We ran PET-OMat-S (machine-learned potential) on hexagonal Ba2ZnCuP2 (P-6m2) and found that its heat of formation is -0.7 eV/atom.

We ran optPBE-vdW on HfTa3Ga2N2 (P3m1) (remark: doubtful: it includes the strain energy of another functional's geometry) and found that its heat of formation is -0.7 eV/atom.

When tetragonal ScMo2Al4 (I4/mmm) is calculated with DFT-PBEsol, the heat of formation is -0.4 eV/atom.

We ran DFT-r2SCAN on trigonal Hg4S3Te (P3m1) and found that its heat of formation is -0.2 eV/atom.

When orthorhombic SnPb3STeSe2 (Pmm2) is calculated with optB88-vdW (remark: doubtful: it includes the strain energy of another functional's geometry), the heat of formation is -0.5 eV/atom.

We ran MACE-MPA-0+D3(BJ) (machine-learned potential) on rhombohedral Ba3In4O9 (R-3) and found that its heat of formation is -2.2 eV/atom.

We ran r²SCAN+D4 on rhombohedral In2Ga5P3As4 (R3m) (remark: doubtful: it includes the strain energy of another functional's geometry) and found that its heat of formation is -0.4 eV/atom.

We ran DFT-r2SCAN on trigonal La3In2Ge (P-3m1) and found that its heat of formation is -0.7 eV/atom.

When monoclinic CsRbAg2BrCl3 (Cm) is calculated with DFT-r2SCAN, the heat of formation is -1.4 eV/atom.

We ran DFT-HSE06 on monoclinic Ag4Ge2TeS5 (Cm) and found that its heat of formation is -0.3 eV/atom.

We ran DFT-r2SCAN on SrAl2Se4 (I422) and found that its heat of formation is -1.5 eV/atom.

When monoclinic In6Bi3Te2Se (C2/m) is calculated with DFT-HSE06, the heat of formation is -0.2 eV/atom.

When orthorhombic Sn5GeC4 (Imm2) is calculated with DFT (LDA), the heat of formation is 0.8 eV/atom.

When hexagonal ZrNiAs (P63/mmc) is calculated with PET-OMat-S (machine-learned potential), the heat of formation is -0.9 eV/atom.

We ran optB88-vdW on orthorhombic BaAuZn2Ga (Imm2) (remark: doubtful: it includes the strain energy of another functional's geometry) and found that its heat of formation is -0.4 eV/atom.

We ran DFT-r2SCAN on orthorhombic SrB2Se4 (Cccm) and found that its heat of formation is -0.8 eV/atom.

When Ta2NbV2 (Amm2) is calculated with DFT (LDA) (remark: doubtful: it includes the strain energy of another functional's geometry), the heat of formation is 0.0 eV/atom.

When NaCu2PSe4 (I-42m) is calculated with DFT-HSE06, the heat of formation is -0.5 eV/atom.

When tetragonal Be2GeSiP4 (I-4) is calculated with MACE-MPA-0 (machine-learned potential), the heat of formation is -0.3 eV/atom.

When tetragonal V4NbC4 (I4/m) is calculated with PET-OMAD-S (machine-learned potential), the heat of formation is -0.6 eV/atom.

We ran DFT-PBEsol on tetragonal CaLaSe2 (P4/mmm) and found that its heat of formation is -2.0 eV/atom.

We ran LAK on ilmenite-type ZnTiO3 (R-3) and found that its heat of formation is -2.8 eV/atom. In the lab, ZnTiO3 (R-3) shows a formation enthalpy of -309.1 kcal/mol, or -2.681 eV/atom (298 K).

We ran BLYP on orthorhombic MgZrZnSn (Pmmm) (remark: doubtful: it includes the strain energy of another functional's geometry) and found that its heat of formation is -0.2 eV/atom.

We ran PET-OMat-S (machine-learned potential) on orthorhombic InGa3AlAs5 (Imm2) and found that its heat of formation is -0.3 eV/atom.

When orthorhombic Ba2Sr2SbBr5 (Immm) is calculated with DFT-r2SCAN, the heat of formation is -2.3 eV/atom.

We ran DFT (LDA) on orthorhombic AgTaSe3 (Cmcm) (remark: doubtful: it includes the strain energy of another functional's geometry) and found that its heat of formation is -0.5 eV/atom.

We ran DFT-PBEsol on monoclinic In5N2PSbAs (Cm) and found that its heat of formation is 0.1 eV/atom.

We ran DFT-PBEsol on rhombohedral Mg2InNbO6 (R3) and found that its heat of formation is -2.5 eV/atom.

We ran DFT-r2SCAN on tetragonal Hf3TiC4 (P4/mmm) and found that its heat of formation is -1.1 eV/atom.

We ran MACE-MPA-0 (machine-learned potential) on orthorhombic PdNi2AgCu2 (Cmmm) and found that its heat of formation is 0.3 eV/atom.

When tetragonal Ag5Cu (P4/mmm) is calculated with DFT-HSE06, the heat of formation is 0.0 eV/atom.

We ran RPA@r²SCAN on cubic AgSn2 (Fm-3m) and found that its heat of formation is 0.1 eV/atom.